a collision-limit estimate on r2SCAN-D4//PBE0-D3(BJ) with Lindemann falloff predicts that the gas-phase reaction Al(CH3CH(CH2)CH3)2Cp → Al(CH3CH(CH2)CH3)Cp + CH3CH(CH2)CH3 (remark: not checked against measurements) has a log10 of an upper bound on the rate constant in s⁻¹ (300 °C, in 100 Pa of N2) of -4.9. transition-state theory on CCSD(T)//PBE0-D3(BJ) with Lindemann falloff predicts that the gas-phase reaction Al(N(CH3)2)2(MeCp) → Al(cyclo[C(CH2)CHCHCHCH])(N(CH3)2) + HN(CH3)2 (remark: the same calculation in ωB97M-V missed its lab check on main-group rates; the saddle lies below the separated products) has a log10 of an upper bound on the rate constant in s⁻¹ (300 °C, in 100 Pa of N2) of -1.6. a collision-limit estimate on CCSD(T)//PBE0-D3(BJ) with Lindemann falloff gives the gas-phase reaction SiF2I2 → SiF2I + I (remark: not checked against measurements) a log10 of an upper bound on the rate constant in s⁻¹ (300 °C, in 100 Pa of N2) of -12.7. a collision-limit estimate on PBE0-D3(BJ) with Lindemann falloff gives the gas-phase reaction ZrCp2Cl2 → ZrCp2Cl + Cl (remark: not checked against measurements) a log10 of an upper bound on the rate constant in s⁻¹ (300 °C, in 100 Pa of N2) of -21.0. a collision-limit estimate on CCSD(T)//PBE0-D3(BJ) with Lindemann falloff predicts that the gas-phase reaction HiPr-amd → CH3CH(CH3)NHC(CH3)N + CH3CHCH3 (HiPr-amd: N,N'-diisopropylacetamidine) (remark: not checked against measurements) has a log10 of an upper bound on the rate constant in s⁻¹ (300 °C, in 100 Pa of N2) of -8.8. transition-state theory on r2SCAN-D4//PBE0-D3(BJ) with Lindemann falloff predicts that the gas-phase reaction Al(N(CH3)2)2(EtCp) → Al(cyclo[C(CH2CH2)CHCHCHCH])(N(CH3)2) + HN(CH3)2 (remark: the same calculation in ωB97M-V missed its lab check on main-group rates; a bond opens before this saddle, over an unknown barrier) has a log10 of an upper bound on the rate constant in s⁻¹ (300 °C, in 100 Pa of N2) of -0.4. a collision-limit estimate on CCSD(T)//PBE0-D3(BJ) with Lindemann falloff predicts that the gas-phase reaction Al(N(CH3)2)2(acac) → Al(N(CH3)2)2 + acac (acac: acetylacetonate) (remark: not checked against measurements) has a log10 of an upper bound on the rate constant in s⁻¹ (300 °C, in 100 Pa of N2) of -29.6. a collision-limit estimate on CCSD(T)//PBE0-D3(BJ) with Lindemann falloff predicts that the gas-phase reaction Ir(MeCp)(cod) → Ir(MeCp) + cod (cod: 1,5-cyclooctadiene) (remark: not checked against measurements; the products need a change of spin) has a log10 of an upper bound on the rate constant in s⁻¹ (300 °C, in 100 Pa of N2) of -24.7. a collision-limit estimate on ωB97M(2)//PBE0-D3(BJ) with Lindemann falloff gives the gas-phase reaction cyclo[CH(SiI3)CHCHCHCH] → Cp + SiI3 (remark: not checked against measurements) a log10 of an upper bound on the rate constant in s⁻¹ (300 °C, in 100 Pa of N2) of -6.6. a collision-limit estimate on ωB97M(2)//PBE0-D3(BJ) with Lindemann falloff gives the gas-phase reaction Rh(hfac)(CO)2 → Rh(CO)2 + hfac (hfac: hexafluoroacetylacetonate) (remark: not checked against measurements) a log10 of an upper bound on the rate constant in s⁻¹ (300 °C, in 100 Pa of N2) of -19.4. a collision-limit estimate on ωB97M(2)//PBE0-D3(BJ) with Lindemann falloff gives the gas-phase reaction CH2CHC(O)CHCHCCH → CH2CHCO + CHCHCCH (remark: not checked against measurements) a log10 of an upper bound on the rate constant in s⁻¹ (300 °C, in 100 Pa of N2) of -16.9. a collision-limit estimate on CCSD(T)//PBE0-D3(BJ) with Lindemann falloff gives the gas-phase reaction cyclo[CH(SiH3)CHCHCHCH] → cyclo[C(SiH3)CHCHCHCH] + H (remark: not checked against measurements) a log10 of an upper bound on the rate constant in s⁻¹ (300 °C, in 100 Pa of N2) of -14.7.